Calculated properties

Carbon at the nitrogen position in AlN (charge -1, atom: Al with 1 C at 1.89 Å and 3 N at 1.91 to 1.92 Å, 1.9 Å from the defect) was studied in r2SCAN, where its ground-state q_Bader(Al) equals 2.37 e and its change in Al Bader charge relative to the perfect crystal equals -0.03 e.
Within r²SCAN on r²SCAN+rVV10 geometries, a surface Al atom (bonded to 6 Ru and Al, and to N of the adsorbate; level with the adsorbate-free surface's top heavy atom) beside reacted NF3 (split into N (on Al and Ru) and 3 × F (on Al and Ru)) on clean RuAl(110) slab (1.00 nm⁻² coverage) (remark: other products may be lower) is found to have a ground-state partial charge on Al from Bader analysis of 1.86 e and an Al Bader charge (core-hole state, incl. hole charge) of 0.70 e.